DFT results

formula  space group  case  method  remark  result
rhombohedral perovskite lanthanum aluminate  -  point defect Cu_{Al}, net spin 1 μB at charge +1 and 2 μB at charge 0  r²SCAN  from an extrapolated curve; such barriers missed their lab check, and real ones can be far lower  classical capture barrier from the configuration-coordinate curves (hole capture at charge 0) 0.11 eV; Marcus capture barrier (hole capture at charge 0) 0.12 eV
amorphous indium-gallium oxide (2:1 In:Ga)  -  O atom (bonded to 4 In; 2.86 Å from the defect) at an O vacancy holding one H (charge +1; as H on metal; the missing O was bonded to 4 In; nearest metals In at 2.2 Å, In at 2.2 Å, In at 2.4 Å, In at 2.6 Å and In at 3.6 Å)  r²SCAN  such values missed their lab check; a learned potential made the glass  quadrupole coupling C_Q of ¹⁷O 2.96 MHz; field-gradient asymmetry η 0.78
amorphous In-Ga-Zn oxide (In:Ga:Zn = 3:2:1)  -  H atom (neighbours In at 1.83 Å (which has 4 O), In at 2.11 Å (4 O), In at 2.37 Å (6 O); nearest O at 2.43 and 2.54 Å) at an O vacancy holding one H (charge -1; as H on metal; the missing O was bonded to 2 In and 1 Ga; nearest metals Ga at 1.7 Å, In at 1.8 Å, In at 2.2 Å, Ga at 3.1 Å and Ga at 3.4 Å)  r²SCAN  such values missed their lab check, which had only other elements; a learned potential made the glass; it may ionize in a larger cell; metals trap two of the electrons, and in HSE06 such forms are almost never as stable as charge +1  quadrupole coupling C_Q of ²H 0.047 MHz; field-gradient asymmetry η 0.25
the reaction Pt(CH2CHCH2)2* → Pt(CH2CHCH2)* + CH2CHCH2* on Si-terminated PtSi(011) (axes b < a < c) precovered with 15.8 Si per nm²  -  1.58 nm² cell  harmonic transition-state theory on rev-vdW-DF2  this method missed its lab check on clean surfaces' barriers; the barrier may be far too high, as the path may not begin at the reactant's lowest pose; the surface itself rearranges; the search may have missed a lower arrangement of the layer; may be too fast, as any rise to the separated fragments isn't counted  log10 of the reaction probability per collision from the gas (300 °C) 0.0
rhodium silicide (RhSi)  #62  Pd solute, rich limits set by the pure elements or spontaneous vacancies, ignoring other compounds  optB86b-vdW on r²SCAN geometries  the same calculation in r2SCAN missed its lab check; this route is in doubt  equilibrium activation energy of diffusion by Rh vacancies, from its most stable site (Rh-rich) 5.45 eV; equilibrium activation energy of diffusion by Rh vacancies, from its most stable site (Si-rich) 3.89 eV
the reaction HfI4* + H* → HfI3* + HI* on Si-terminated HfSi(210) (axes b < c < a)  -  -  RPBE//rev-vdW-DF2  -  activation barrier from the separately adsorbed reactants 1.88 eV
amorphous indium-gallium oxide (1:1 In:Ga)  -  interstitial H (charge -1; with two electrons trapped on metals)  r²SCAN  not checked against measurements; a learned potential made the glass; with the core hole its sign may differ; some sites may ionize in a larger cell; some sites aren't minima in HSE06; most sites include a lasting rearrangement of the glass; most sites are probably less stable than at charge +1  scatter (1σ) of the initial-state O 1s binding-energy shift (among 32 sites, each averaged over the O other than a hydroxyl's within 4 Å of the defect, relative to the same atoms without it) 0.11 eV
SiO2/Si(001) stack  -  Si atom (bonded to 1 H at 1.69 Å and 4 Si at 2.34 to 2.54 Å; bonded to the added H; 8.0 Å into the Si from the other interface) at interstitial H (charge -1; 8.9 Å into the Si from the interface) in a stack  HSE06  one small model of the interface  intrinsic-atomic-orbital (IAO) charge of Si (ground state) 0.08 e
Pca2_1 ZrO2(111) ferroelectric capacitor with Pd(111) electrodes under short-circuit boundary conditions  -  6 cation planes thick, fcc Pd strained to fit the film, abrupt single-domain model, polarization counted from cubic fluorite, at the interface that the polarization points away from  r²SCAN+rVV10  not checked against measurements  distance from the film's outermost cations to the electrode's first plane 2.96 Å; buckling of the electrode's first plane 0.16 Å; Bader charge of the nearer half of the electrode 0.66 e/nm²; mean Bader charge of the film's outermost O -1.23 e; greatest height of the film's O beyond its outermost cations 1.07 Å
2H-aluminum nitride  -  Ga_{Al}–V_{N} complex, charge +3, atom: N with 1 Ga at 1.86 Å and 3 Al at 1.89 to 1.93 Å, 1.9 Å from the defect  PBEsol ΔSCF on r²SCAN geometries  such values missed their lab check  core-level N 1s binding-energy shift (relative to the perfect crystal) 1.69 eV
one P atom on a free-standing trigonal-prismatic (1H) MoS2 monolayer with one missing S in each face at the closest possible spacing  -  -  transition-state theory on r²SCAN+rVV10  not checked against measurements; bonds of the sheet break open; only between two bound sites, not for getting free; leaving the opening costs more; rough, by a factor of ten or more; no tunnelling  log10 of the rate of crossing the barrier through the sheet in s⁻¹ (from where it lands, 25 °C) -22.8; log10 of the prefactor for crossing the barrier through the sheet in s⁻¹ (from where it lands, 25 °C) 12.7; log10 of the rate of crossing the barrier through the sheet in s⁻¹ (from where it lands, 400 °C) -3.0; log10 of the prefactor for crossing the barrier through the sheet in s⁻¹ (from where it lands, 400 °C) 12.7
Ti monomer on Hf(0001)  -  -  PBEsol  the same calculation in r2SCAN+rVV10 missed its lab check on barriers  hopping diffusion barrier in the easiest direction 0.046 eV
gas-phase dissociation SnMe(NMe2)3⁺ → SnMe(NMe2)2 + NMe2⁺ (rearranged)  -  -  ωB97M-V//ωB97X-D3(BJ)  not checked against measurements  dissociation energy at 0 K 1.29 eV
the aqueous oxidation of the Si-Ge bond of Si(OH)3-GeH3 (a cluster model of SiGe) by H2O2 with NH3  -  3 further explicit waters, etchant at 1 mol/L, its parts already together, multistep oxidation  r²SCAN-D4/SMD//B3LYP-D4  this method missed its lab check; ωB97M-V's barriers for Ge and SiGe are far above those from measured etch rates  Gibbs energy barrier at 25 °C (largest rise from the reactants or any minimum reached first) 42.8 kJ/mol; log10 of the Eyring rate per bond in s⁻¹ (25 °C, 1 mol/L of preassociated etchant) 5.3
single oxygen vacancy flanked by 2 N that substitute for 2 O, near the interface of amorphous La2O3 on amorphous SiO2  -  1.8 Å into the amorphous La2O3 from interface 1  r²SCAN  one site in one model; a metastable level in HSE06; the glass itself may hold the carrier; involves a charge at which two N have bonded as N2 or its anion; the defect moves or rebonds away from this site; includes a wider rearrangement of the stack; an unsure charge correction; the same calculation in HSE06 missed its lab check  transition level above valence band of amorphous La2O3 (+2/+1) 3.59 eV
amorphous mixed oxide of indium, gallium and zinc in the atomic proportions 2:1:1  -  O atom (bonded to 1 In, 2 Ga and 1 Zn; 3.57 Å from the defect) at interstitial H (charge +1; as a hydroxyl; nearest metals Ga at 2.4 Å, Ga at 2.6 Å, Ga at 2.8 Å, In at 3.1 Å and Zn at 3.1 Å)  LAK on r²SCAN geometries  such values missed their lab check; a learned potential made the glass  quadrupole coupling C_Q of ¹⁷O 4.06 MHz